DFT results

Q: What does PBEsol ΔSCF on r2SCAN+rVV10 geometries give for a surface Ru atom (bonded to 9 Ru, and to Cl and Ta of the adsorbate; 0.1 Å above the adsorbate-free surface's top heavy atom; one of 2 alike) beside intact adsorbed TaCl5 on clean (0001) surface of ruthenium (surface coverage 0.99 nm⁻²) (remark: its lab check passed, but had no case like this)?
A: The core-level Ru 3d5/2 binding energy (from the Fermi level, calibrated to one measured line) is 279.79 eV and the core-level Ru 3d5/2 binding-energy shift (relative to the substrate's own line) is -0.20 eV.